Simulation summary

compound, space group, case, functional, remark, result
wurtzite AlN, P63mc, "Si on N's site, charge -1", r2SCAN + T-matrix, not checked against measurements; the defect's scattering is probably a little low; a charged defect's resonance can depend on the cell's size; the change in the bonds probably reaches beyond the atoms calculated, "minimum resonant phonon-scattering frequency, sharp or broad, from the phase shifts δ(ω) 5.0 THz"
"zinc blende ZnO doped with Sc on 8.33% of cation sites, charge-compensated by cation vacancies on 4.17% of cation sites", -, "fully relaxed, single Zn₄₂Sc₄O₄₈ SQS", r2SCAN+rVV10, -, Sc effective coordination number 4.1; mean bond length at Sc sites 2.011 Å; Zn effective coordination number 4.0; mean bond length at Zn sites 1.964 Å; O effective coordination number 3.8; mean bond length at O sites 1.967 Å
"(100)-oriented Si₀.₅Ge₀.₅ with a bare surface (tilted dimers, p(2×2) superstructure)", -, "Si atom (bonded to H and 3 C) of intact adsorbed SiHMe3, θ = 0.82 nm⁻²", PBEsol ΔSCF on r2SCAN+rVV10 geometries, "not checked against measurements; one random arrangement of the alloy; less sure, as electrons probably drifted into a level that the hole pulls down", core-level Si 2p3/2 binding-energy shift (relative to Si bonded to H and 3 C in gaseous SiHMe3) -0.30 eV
ZrB2, P6/mmm, "Ca on Zr's site, rich limits set by the pure elements or spontaneous vacancies, ignoring other compounds", PBEsol on r2SCAN geometries, not checked against measurements; may not be converged with the cell's size, "solution energy of Ca under Zr-rich conditions, relative to bulk Ca 2.68 eV; solution energy of Ca under B-rich conditions, relative to bulk Ca -0.56 eV"
second transition state in the aqueous cleavage of the Si-O bond of SiF3-OAl(OH)2(H2O) (a cluster model of a silicate of Al) by HF, -, "3 further explicit waters, etchant at 1 mol/L, associative path; at this point: H transfer", B3LYP-D4/C-PCM, -, internuclear distance of the scissile Si–O bond to the leaving group 1.678 Å; abs(ν_imag) 495 cm⁻¹
gaseous Ti(MeCp)H3, -, name: trihydrido(methylcyclopentadienyl)titanium, ωB97M-V without VV10//ωB97X-D3(BJ), -, permanent electric dipole moment 2.47 D
amorphous InGaZnO4 of low density (4.75 g/cm³), -, "O atom (bonded to 1 In and 2 Ga; 3.52 Å from the defect) at an O vacancy with one H 4.3 Å away (charge +1; as H on metal; the missing O was bonded to 2 In and 1 Ga; the metals nearest to the vacant site are Ga at 1.9 Å, In at 2.4 Å, In at 2.9 Å, Zn at 3.3 Å and Zn at 4.0 Å)", r2SCAN, "not checked against measurements; a learned potential made the glass; without the cell's charged background, about 0.2 eV higher per unit of positive charge; with the core hole its sign may differ", "O 1s binding energy shift without final-state effects, relative to the O average in the defect-free film 0.50 eV; initial-state ΔBE(O 1s) vs. the same atom without the defect -0.06 eV"
gaseous SnH3Ph, -, name: trihydrido(phenyl)tin, G0W0@ωB97X-D3(BJ)//ωB97X-D3(BJ), not checked against measurements, "binding energy of occupied level 2, counted from the highest, with levels of like energy grouped 10.5 eV; binding energy of occupied level 3, counted from the highest, with levels of like energy grouped 11.7 eV; binding energy of occupied level 4, counted from the highest, with levels of like energy grouped 12.3 eV; binding energy of occupied level 5, counted from the highest, with levels of like energy grouped 12.7 eV; binding energy of occupied level 6, counted from the highest, with levels of like energy grouped 13.5 eV; binding energy of occupied level 7, counted from the highest, with levels of like energy grouped 14.5 eV"
MoP, "P6̄m2, No. 187", diffusion of interstitial Ag, HSE06 on r2SCAN geometries, not checked against measurements; a hybrid on so coarse a k-mesh is unreliable in a metal, migration energy in the (001) plane 0.97 eV
hydroxylated alpha-Al₂O₃ (0001) carrying 15.3 × 10¹⁴ bridging OH/cm², -, "band of the O-H stretch of hydrogen-bonded OH bonded to two Al (the higher in wavenumber of 2 such; one mode per cell) at the reacting site before the step O-SiMe3* + ZnEt2 → O-ZnEt* + SiMe3Et (earlier: SiMe3(NMe2) binds at O-H and loses NMe2 as HNMe2), supercell cross-section 1.4 nm²", rev-vdW-DF2, not checked against measurements, IR intensity per cell with the field normal to the surface 140 km/mol
a free-standing (-111) film of 6 cation layers cut from monoclinic (P21/c) ZrO2, -, "with 2 H2O taken up on each face, doped with 1 Sr for Zr and 1 O vacancy per 44 Å² cell, dopants in the middle layers", one-shot HSE06 on r2SCAN+rVV10 orbitals and geometries, not checked against measurements, "E_sol vs. SrO (rock salt, consumed) and ZrO₂ (monoclinic, released) 1.451 eV per Sr"
CuCl₂(001) slab, -, "reaction Cu* + SMe2(g) → Cu(SMe2)* at a top Cu atom (originally bonded to 4 Cl), 1.67 nm^2 surface supercell", r2SCAN+rVV10, not checked against measurements; a lower magnetic state may exist; a state may be metastable, ligand-uptake reaction energy -0.29 eV